Simulation summary

r2SCAN+rVV10 run on Bi₂SrO₄ (C2/m, no. 12) finished: formation energy = -1.90 eV/atom
r2SCAN run on RbBiB2O6 (Ama2) finished: formation energy = -1.93 eV/atom
r2SCAN run on Ni₂Ta (I4/mmm, no. 139) finished: formation energy = -0.32 eV/atom
r2SCAN run on alpha-PbO₂ finished: formation energy = -0.96 eV/atom; vs expt.: formation enthalpy -265.95 kJ/mol, or -0.9188 eV/atom (α (columbite type))